| crystal | symmetry | functional | density [g/cm³] | energy above competing phases [meV/atom] |
|---|---|---|---|---|
| Ca7 Ge1 La16 O48 Sn8 | R3 | HSE06 | 6.21 | 67 |